Computed values

NaCl-type cadmium selenide, (001) facet, 8.6 Å film
functional: DFT-PBE
electron work function: 5.06 eV

Mg3ZnO4 (Cmmm), neutral zinc vacancy, 32-atom cell
functional: vdW-DF-cx
calculated widest DOS gap near the Fermi level EF: 3.796 eV
calculated HOMO-LUMO gap: 0.000 eV